Relaxed structures from a DFT study of the aqueous cleavage of the Si-Si bond of Si(OH)3-SiH(SiH3)2 (a cluster model of silicon) by OH⁻; 3 further explicit waters

They can include metastable forms and fragments. Learned potentials proposed many of the starting structures.

The reactants' complex (17 H, 7 O and 4 Si atoms, charge -1, singlet), relaxed in B3LYP-D4 in a continuum of water:
28
pbc="F F F"
O -0.442 0.841 1.109
Si -0.654 1.118 -0.448
O -2.243 1.25 -0.912
O -0.034 2.562 -0.984
Si 0.355 -0.639 -1.657
Si -0.67 -2.692 -1.171
Si 2.608 -0.874 -1.048
O 2.496 3.011 -0.001
O -3.834 -0.659 0.283
O 1.855 1.487 2.161
O -1.94 -0.99 2.209
H 3.155 2.523 -0.518
H -2.859 0.577 -0.53
H 0.892 2.757 -0.696
H 0.307 -0.463 -3.141
H -0.559 -2.994 0.283
H -2.117 -2.685 -1.521
H -0.037 -3.821 -1.909
H 3.393 0.356 -1.347
H 2.72 -1.136 0.412
H 3.268 -2.004 -1.759
H 2.368 2.473 0.825
H -3.219 -0.848 1.04
H -4.623 -0.27 0.689
H 0.946 1.227 1.795
H 1.673 2.028 2.944
H -1.486 -1.837 2.091
H -1.319 -0.299 1.802

The products' complex (17 H, 7 O and 4 Si atoms, charge -1, singlet), relaxed in B3LYP-D4 in a continuum of water:
28
pbc="F F F"
O 2.327 -1.326 1.465
Si 1.074 -1.96 0.57
O 1.577 -3.52 0.267
O -0.183 -2.142 1.622
Si 0.483 2.45 0.773
Si -0.047 2.947 -1.458
Si -1.357 1.464 1.847
O 0.737 -1.123 -0.733
O 2.583 0.276 -1.979
O -1.654 -1.04 -1.722
O -2.64 -2.382 0.416
H 2.324 -0.365 1.585
H 2.256 -3.621 -0.415
H -0.708 -1.043 -1.349
H 0.83 3.714 1.48
H -1.125 3.972 -1.484
H 1.127 3.487 -2.194
H -0.542 1.738 -2.164
H -2.346 2.53 2.165
H -2.015 0.469 0.969
H -0.959 0.805 3.118
H 1.885 -0.255 -1.484
H 2.908 0.917 -1.331
H 1.677 1.565 0.835
H -1.918 -0.108 -1.738
H -2.387 -1.897 -0.414
H -1.08 -2.261 1.224
H -2.825 -3.29 0.132

An intermediate (17 H, 7 O and 4 Si atoms, charge -1, singlet), relaxed in B3LYP-D4 in a continuum of water:
28
pbc="F F F"
O -0.724 -2.315 -0.735
Si -0.821 -0.751 0.099
O -1.229 0.018 -1.347
O -1.983 -1.398 1.151
Si 1.475 -0.877 0.681
Si 2.144 -3.05 1.244
Si 2.706 -0.295 -1.226
O 0.411 2.965 0.067
O -1.841 2.921 -1.619
O -1 0.847 0.972
O -3.333 2.157 0.645
H -0.262 -2.27 -1.584
H -1.383 0.98 -1.323
H -2.161 -2.329 0.956
H 1.945 0.037 1.769
H 1.226 -3.674 2.239
H 2.152 -3.929 0.042
H 3.515 -3.098 1.829
H 2.49 1.136 -1.588
H 2.264 -1.115 -2.389
H 4.178 -0.489 -1.084
H 1.183 2.629 -0.415
H -2.504 2.771 -0.91
H -1.013 3.098 -1.121
H -0.864 0.753 1.926
H -0.032 2.155 0.44
H -4.028 1.506 0.467
H -2.512 1.617 0.817

An intermediate (17 H, 7 O and 4 Si atoms, charge -1, singlet), relaxed in B3LYP-D4 in a continuum of water:
28
pbc="F F F"
O -1.666 2.8 0.58
Si -1.416 1.255 1.069
O -1.858 0.26 -0.146
O -2.335 1.119 2.407
Si 1.953 1.103 -1.196
Si 0.33 1.715 -2.795
Si 2.634 -0.842 -2.331
O 0.143 0.951 1.51
O 0.337 -1.692 2.3
O -2.044 -1.274 3.651
O -0.593 -2.122 -0.277
H -1.392 3.037 -0.32
H -1.395 -0.616 -0.237
H -0.159 -2.121 0.607
H 3.066 2.026 -1.664
H 0.81 2.203 -4.128
H -0.576 2.813 -2.312
H -0.598 0.586 -3.114
H 2.889 -0.778 -3.808
H 1.599 -1.921 -2.192
H 3.879 -1.452 -1.765
H 0.817 0.999 0.757
H 0.454 -0.73 2.117
H 1.163 -1.996 2.706
H -1.192 -1.569 3.249
H -2.702 -1.92 3.349
H -2.286 0.257 2.899
H 0.139 -2.091 -0.916
